Calculated properties

compound	space group	system	functional	remark	result
PdCu$_2$	P$\bar{3}$m1, no. 164	-	revTPSS	doubtful: it includes the strain energy of another functional's geometry	formation energy -0.04 eV atom⁻¹
K$_3$AuO$_2$	Ibam, no. 72	-	HSE06	-	formation energy -0.95 eV atom⁻¹
ordered Mg$_{0.25}$Zn$_{0.75}$Se$_{0.25}$Te$_{0.75}$	R3m, no. 160	-	PET-MAD-S 1.6 (machine-learned potential)	-	average volume per atom 28.1 A^3/atom
Ba$_2$AgSb	R3m, no. 160	-	PET-MAD-S 1.6+D3(BJ) (machine-learned potential)	-	Hill shear modulus 10.83 GPa; isotropic Young's modulus in the Voigt–Reuss–Hill (VRH) scheme 28.53 GPa; elastic stiffness constant C$_{11}$ 41.70 GPa; elastic stiffness constant C$_{12}$ 22.17 GPa; elastic stiffness constant C$_{13}$ 16.65 GPa; elastic stiffness constant C$_{33}$ 40.32 GPa
ordered In$_{0.25}$Al$_{0.75}$Sb$_{0.25}$As$_{0.75}$	P3m1, no. 156	-	PET-OMAD-S (machine-learned potential)	-	average volume per atom 25.7 A^3/atom
L21 ScCu$_2$In	-	-	AM05	-	density of electronic states g(E) within roughly 0.2 eV on either side of the Fermi level 0.368 states/eV per atom; mean carrier speed at the Fermi energy 5.926 10⁵ m/s
C$_2$INO	P$\bar{1}$, no. 2	on the lattice of C2BrNO	r2SCAN+D3(BJ)	without LO-TO splitting	highest-frequency Γ mode without LO–TO splitting 2275 1/cm
ordered Sr$_{0.8}$Ba$_{0.2}$O	I4/mmm, no. 139	-	HSE06	-	computed minimum vertical band gap 3.690 eV
Cu10InSn	C2/m	-1.6% biaxial strain in the (010) plane	HSE06	-	average volume per atom 13.4 A^3/atom
ordered Cd$_{0.25}$Hg$_{0.25}$Zn$_{0.5}$Se	Cm, no. 8	-	HSE06	-	average volume per atom 26.1 A^3/atom
B2 RuAl	-	-0.75% biaxial strain in the (110) plane	LDA	without LO-TO splitting	highest-frequency Γ mode without LO–TO splitting 343 1/cm
BeCd3HgTe5	P1	-	PET-OMat-S (machine-learned potential)	-	formation energy -0.37 eV atom⁻¹
Rb$_2$LaYTe$_4$	P2/m, no. 10	-	MACE-MPA-0 (machine-learned potential)	-	average volume per atom 40.1 A^3/atom
CaAu$_3$Si	I4mm, no. 107	-	HISS	doubtful: it relaxed to a cell whose proportions differ from the given one's by over 8%	computed band gap 0.00 eV
TaTiW$_2$	P2/m, no. 10	-	r2SCAN	-	mass density 15.08 g/cc; average distance from each atom to its closest neighbor 2.752 Å; lattice parameter along the a axis 2.787 Å; b lattice parameter 4.500 Å; cell length c 5.313 Å; angle between the a and c axes of the conventional cell 99.74 °
Mg4Pt3AuGa2	C2	+3% biaxial strain in the (001) plane, other dimensions held	r2SCAN+SOC	-	computed band gap 0.00 eV